Simulation summary

* a-Ga-Zn-O (cation ratio Ga:Zn = 1:5), O atom (bonded to 1 Ga and 3 Zn; 3.14 Å from the defect) at an O vacancy (charge 0; the missing O was bonded to 4 Zn; nearest metals Zn at 1.6 Å, Zn at 1.7 Å, Zn at 1.9 Å, Zn at 2.4 Å and Zn at 3.1 Å): r2SCAN meta-GGA (remark: not checked against measurements; a learned potential made the glass; with the core hole its sign may differ) initial-state O 1s binding energy relative to the average for oxygen in the defect-free film -0.34 eV, defect-induced initial-state shift in the O 1s binding energy of the same atom -0.30 eV
* gallium mononitride, iron atom occupying a gallium lattice site adjacent to a calcium atom occupying a gallium lattice site (Fe$_{\mathrm{Ga}}$–Ca$_{\mathrm{Ga}}$), charge -1, spin 5/2, about Cs symmetry, nucleus: Ga with 4 N at 1.89 to 1.97 Å, 3.29 Å from the atom with the most spin, mean of 2 alike: HSE06 hybrid DFT nuclear quadrupole coupling constant (NQCC) of gallium-69 -11.4 MHz, EFG asymmetry parameter η 0.46, N↑ − N↓ in the atom's Voronoi cell 0.008 electrons, local s-channel spin population (PAW-sphere projection) 0.002 electrons, PAW-sphere p spin population of the atom 0.003 electrons, integrated d spin density inside the atomic PAW sphere 0.003 electrons
* ($\bar{1}$11)-oriented monoclinic ZrO$_{2}$ after surface hydroxylation (4.5 × 10¹⁴ OH/cm² in bridging sites), S atom (bonded to H and C, and to Zr of the surface) of intact adsorbed PhSH, coverage = 0.75/nm2: r2SCAN+rVV10 (remark: at best metastable, as a reacted form is lower) bond distance R(S–H) 1.35 Å, bond distance R(S–C) 1.77 Å, sulfur–zirconium bond distance to the surface 2.91 Å, z − z(top heavy atom of the adsorbate-free surface) 1.3 Å
* (101) surface of α-cristobalite SiO$_{2}$ with 4.9 Q³ silanols/nm², band of the bend of CH bonded to two C and Hf (mixed with the bend of OH bonded to Si; skeletal bend at CH bonded to two C and Hf; the 5th highest in wavenumber of 5 such; 9 modes per cell) at the reacting site after the step O-Hf(C5H5)2Cl* + H2O → O-Hf(C5H5)2(OH)* + HCl (earlier: HfCp2Cl2 binds at O-H and loses Cl as HCl), 1.6 nm² per periodic cell: r2SCAN+rVV10 (remark: such values missed their lab check in r2SCAN+rVV10; the product may have lower forms) ω$_{harm}$ (intensity-weighted mean) 840 1/cm, harmonic freq. (deuterated, H → D) 661 1/cm
* amorphous In-Ga-Zn-O (In:Ga:Zn = 1:2:1), O atom (neighbours Ga at 1.89 Å (which has 5 O), Zn at 2.04 Å (4 O), In at 2.19 Å (6 O), In at 2.32 Å (7 O)), defect-free, melt-quenched sample 7, broadened by 1 eV, energy scale aligned to the experimental peak of ZnO: LAK with a full core hole on r2SCAN geometries (remark: not checked against measurements; a learned potential made the glass) O K-edge XAS peak cross-section (1st of 4 peaks) 1.09 Mb, cross section at the 2nd of 4 maxima in the O K-edge NEXAFS 0.78 Mb, peak absorption cross section σ$_{peak}$ at the oxygen K edge (3rd peak out of 4) 0.47 Mb, cross section at the 4th of 4 maxima in the O K-edge XANES 0.39 Mb
* surface AlH(CH$_{3}$)$_{2}$ splitting into AlH(CH$_{3}$) and CH$_{3}$, all adsorbed, on Al/Ir-terminated IrAl(110) precovered with 7.8 CH$_{3}$ per nm², slab cell with a surface area of 1.02 nm²: RPBE//rev-vdW-DF2 (remark: the saddle has no imaginary mode on a rigid slab; the surface itself rearranges; the layer rearranges into a higher form than its reference, and a lower one may exist; any barrier to entering the layer is left out) transition-state energy relative to the gas-phase reactant 2.78 eV
* O3 adsorbed on bare Ni(100), coverage 1.04 per nm², reacted: split into 3 × O (on Ni), 2 O-O bonds opened: r2SCAN+rVV10 (remark: this method missed its lab check; other products may be lower) reactive adsorption energy from the gas (negative if exothermic) -10.16 eV
* amorphous In-Ga-Zn oxide (In:Ga:Zn = 3:2:1), Zn atom (neighbours O at 1.87, 1.89 and 2.01 Å; nearest metal Zn at 3.18 Å; 2.47 Å from the defect) at an O vacancy (charge +2; the missing O was bonded to 1 In, 1 Ga and 2 Zn; nearest metals Ga at 2.3 Å, Zn at 2.3 Å, Zn at 2.5 Å, In at 2.6 Å and Zn at 3.1 Å): LAK on r2SCAN geometries (remark: such values missed their lab check; a learned potential made the glass) ⁶⁷Zn NQCC (C_Q) 50.2 MHz, EFG asymmetry parameter η 0.47
* Nb–N bond cleavage in NbO(OH)2-NHNbO(OH)2 (a cluster model of an oxidized niobium nitride surface) by H3PO4 in aqueous solution, 3 further explicit waters, etchant at 1 mol/L, a path on which the metal first binds the new group: r2SCAN-D4/SMD//B3LYP-D4 (remark: this method missed its lab check; the metal has fewer neighbors than in many solids, so may react far more easily than its film; the metal may hold too few waters; ωB97M-V's barriers on metals are below measured ones; forms with a further bridge, which can be much lower, were left out) Gibbs free energy of activation ΔG‡ at 25 °C for the greatest climb from the reactants or any previously reached minimum 30.5 kJ mol⁻¹, common logarithm of the transition-state theory (TST) rate per bond per second in 1 molar etchant at 25 °C 7.5
* product complex of the gas-phase ligand exchange Ir(hfac)(CO)2 + Al(CH3)3 → Ir(CH3)(CO)2 + Al(hfac)(CH3)2, singlet; hfac: hexafluoroacetylacetonate: r2SCAN-D4//ωB97X-D3(BJ) (remark: not checked against measurements) H(298 K) − ΣH(free reactants, 298 K) -191.1 kJ mol⁻¹
* CuCl (110), ligand transfer Cl* + Zn(CH3)2 → CH3* + ZnCl(CH3), which hands CH3 to a top Cu atom (originally bonded to 3 Cl), 1.60 nm² slab cell: r2SCAN+rVV10 (remark: this method missed its lab check on barriers; a lower path may exist; the product has a lower form; the whole slab distorted, so it may not be the real surface) max_(i<j) (E$_{j}$ − E$_{i}$) along the reaction path, including desorption 1.75 eV
* disilicon dinitride oxide [Cmc2$_{1}$], nitrogen antisite on the oxygen site adjacent to a nitrogen antisite on the oxygen site (N$_{\mathrm{O}}$–N$_{\mathrm{O}}$), charge -1, spin 1/2, about Cs symmetry, nucleus: N with 3 Si at 1.72 to 1.73 Å, 2.76 Å from the atom with the most spin, mean of 2 alike: r2SCAN on HSE06 geometries (remark: this charge is never the stable one; in a test radical the isotropic part was over 25% off the all-electron value) isotropic hyperfine parameter A$_{iso}$ of ¹⁴N 2.17 MHz, axial part b of the ¹⁴N hyperfine interaction (A∥ = a$_{iso}$ + 2b) 2.07 MHz
* cubic diindium trioxide, nitrogen interstitial defect (N$_{\mathrm{i}}$), total magnetic moment 2 μB for q = +1 and 1 μB for q = 0: HISS (remark: this method missed its lab check) (+/0) defect level above the top of the valence band 2.72 eV, (+/0) defect level below the bottom of the conduction band 0.83 eV
* zinc blende ZnO with Li on 8.33% of the cation sites and compensating vacancies on 4.17% of the O sites, stress-free, one quasi-random Zn44Li4O46 cell: r2SCAN+rVV10 (remark: not checked against measurements) a lattice parameter 4.544 Å
* O vacancy near the interface of HfO$_{2}$ on SiO$_{2}$ on Si(110), 0.2 Å into the amorphous SiO2 from interface 1, the upper (110) face of Si against SiO2, at a site bonded to 2 Si, Fermi level at the VBM of Si, against O2 molecules: HISS (remark: one site in one model; not converged with the cell's size; not checked against measurements) formation energy of the +2 charge state 6.73 eV, formation energy of the -2 charge state 9.68 eV
* polar o-HfO$_{2}$ with 6.25% of the cations replaced by Mg and 3.12% of the O sites left vacant as compensation, (111) layer under equibiaxial strain of +2%, one Hf$_{30}$Mg$_{2}$O$_{62}$ special quasi-random cell, domain-wall-free polarization reversal through the tetragonal phase: r2SCAN meta-GGA (remark: not checked against measurements; the tetragonal structure is distorted) barrier height for polarization switching 34.8 meV per formula unit, energy offset of the reversed-polarization state from the starting state, without dopant migration -4.9 meV per formula unit, P$_{sp}$ (half the switching charge along c) 40.8 μC/cm2